| compound | system | functional | remark | result |
|---|---|---|---|---|
| a-SiO2 with an OH site density of 4.1 sites/nm² | reaction O-H* + HfCp2Cl2 → O-Hf(C5H5)Cl2* + CpH (HfCp2Cl2 = dichlorobis(cyclopentadienyl)hafnium) at a full inhibitor layer of (dimethylamino)trimethylsilane (bound by SiMe3(NMe2) + H* → SiC3H9* + C2H7N; 2.8 per nm²), 1.45 nm² supercell | rev-vdW-DF2//r2SCAN+rVV10 | not checked against measurements; a higher saddle may lie on the way; a spectator ligand has slipped on or left its metal; one patch of a glass that a learned potential made; the slab has a lower form | TS energy relative to separated reactants 3.41 eV; activation barrier relative to the adsorbed state 3.97 eV; change in transition-state energy on inhibition, inhibited minus uninhibited, most favourable site on each surface 3.20 eV |
| a-Al2O3 with an OH site density of 7.2 sites/nm² | reaction O-H* + MoO2Cl2 → O-MoO2Cl* + HCl at a full inhibitor layer of (dimethylamino)trimethylsilane (bound by SiMe3(NMe2) + H* → SiC3H9* + C2H7N; 2.7 per nm²), 1.11 nm² supercell | optB88-vdW//r2SCAN+rVV10 | not checked against measurements; one patch of a glass that a learned potential made; the slab has a lower form | TS energy relative to separated reactants 0.08 eV; activation barrier relative to the adsorbed state 0.86 eV; ΔE_rxn (separated reactants → adsorbed products) -0.02 eV; overall reaction energy, separated reactants to separated products -0.06 eV |
| bare TiN(100) | reaction Mo(NMe2)4 → C8H23MoN4* + H* (by C-H scission, on the surface's metal atoms; Mo(NMe2)4 = tetrakis(dimethylamido)molybdenum) at a full inhibitor layer of butanethiol (bound by BuSH → C4H9S* + ½ H2; 5.6 per nm²), 1.78 nm² cell | rev-vdW-DF2//r2SCAN+rVV10 | not checked against measurements; from a constrained structure, not a true saddle; its electronic state is in doubt; the reference layer relaxed to a lower form | TS energy relative to separated reactants 6.01 eV; activation barrier relative to the adsorbed state 6.57 eV; change in transition-state energy on inhibition, inhibited minus uninhibited, most favourable site on each surface 8.45 eV |
| a-HfO2 with an OH site density of 6.7 sites/nm² | reaction O-H* + HfCp(NMe2)3 → O-Hf(C5H5)(NMe2)2* + HNMe2 (HfCp(NMe2)3 = (cyclopentadienyl)tris(dimethylamido)hafnium) at a full inhibitor layer of aniline (bound by aniline + OH* → C6H6N* + H2O; 4.2 per nm²), 1.19 nm² supercell | ωB97M-V//r2SCAN+rVV10 | not checked against measurements; a surface atom is drawn up, over an unknown barrier; an unconfirmed saddle; one patch of a glass that a learned potential made | TS energy relative to separated reactants 1.53 eV; activation barrier relative to the adsorbed state 2.37 eV; change in transition-state energy on inhibition, inhibited minus uninhibited, most favourable site on each surface 3.33 eV |
| clean (0001) facet of Ru | reaction Ru(EtCp)(NC4H4) → Ru(EtCp)* + NC4H4* (Ru(EtCp)(NC4H4) = (ethylcyclopentadienyl)(pyrrolyl)ruthenium), 1.01 nm² supercell | r2SCAN+rVV10 | this method missed its lab check on barriers; a higher saddle may lie on the way; crowded by its periodic images | TS energy relative to separated reactants -3.59 eV |
| β-Si3N4(0001) slab carrying 6.0 OH and 6.0 NH surface groups per nm² | reaction N-H* + Hf(NMe2)4 → N-Hf(NMe2)3* + HNMe2 (Hf(NMe2)4 = tetrakis(dimethylamido)hafnium) at a full inhibitor layer of (dimethylamino)trimethylsilane (bound by SiMe3(NMe2) + H* → SiC3H9* + C2H7N; 2.0 per nm²), 1.50 nm² supercell | r2SCAN+rVV10 | not checked against measurements; from a constrained structure, not a true saddle; the slab has a lower form | TS energy relative to separated reactants 5.12 eV; activation barrier relative to the adsorbed state 5.68 eV; change in transition-state energy on inhibition, inhibited minus uninhibited, most favourable site on each surface 5.47 eV |
| clean (110) facet of W | reaction Hf(NMe2)4 → C8H23HfN4* + H* (by C-H scission; Hf(NMe2)4 = tetrakis(dimethylamido)hafnium) at a full inhibitor layer of isopropanol (bound by iPrOH → C3H7O* + ½ H2; 4.0 per nm²), 1.48 nm² supercell | rev-vdW-DF2//r2SCAN+rVV10 | not checked against measurements | TS energy relative to separated reactants 0.99 eV; activation barrier relative to the adsorbed state 1.59 eV; change in transition-state energy on inhibition, inhibited minus uninhibited, most favourable site on each surface 4.03 eV |
| clean (111) facet of Cu | reaction RuO4 → RuO3* + O* at a full inhibitor layer of diethyl sulfide (bound by Et2S → C4H9S* + ½ H2; 2.7 per nm²), less one molecule per cell,, 1.48 nm² supercell | r2SCAN+rVV10 | not checked against measurements | TS energy relative to separated reactants -3.19 eV; activation barrier relative to the adsorbed state 0.81 eV; change in transition-state energy on inhibition, inhibited minus uninhibited, most favourable site on each surface -0.38 eV; ΔE_rxn (separated reactants → adsorbed products) -3.44 eV |
| amorphous SiOCN with 11% H (modelled as Si40O40N18C10H14) | reaction Si-O + H2O → Si-OH + H-O of one molecule with one Si-O bond, at one 1.68 Å bond picked for a low transition state, with the attacked Si bonded to 2 O and 2 C, and the leaving O to 2 Si at an angle of 133° to the bond | r2SCAN on r2SCAN+rVV10 geometries | barely checked against measurements; the glass is a bond-switching model; probably about 0.2 eV too low, to judge by coupled cluster on molecules; the attacked bond doesn't fully break | barrier height ΔE‡ relative to the infinitely separated molecule and glass 0.57 eV; activation barrier ΔE‡ referenced to the molecule's most stable precursor state at the bond 0.66 eV |
| a-Ta2O5 with an OH site density of 4.7 sites/nm² | reaction MoOF4 → MoOF3* + F*, 1.27 nm² supercell | rev-vdW-DF2//r2SCAN+rVV10 | r2SCAN+rVV10 missed its lab check on barriers; one patch of a glass that a learned potential made; the slab has a lower form | TS energy relative to separated reactants -0.90 eV |